Li2Si2O5·10H2O in Aea2 / r2SCAN+rVV10 / shear modulus: 31 GPa / Young's modulus: 75 GPa
Tc$_2$K$_3$O$_4$F$_3$ in I4/mmm / r²SCAN / shear modulus: 47 GPa / Young's modulus: 122 GPa
Be4SiN4 in Pmma / r²SCAN / shear modulus: 201 GPa / Young's modulus: 472 GPa
Fe$_3$MnF$_{12}$ in C2/c / r2SCAN+U / shear modulus: 31 GPa / Young's modulus: 68 GPa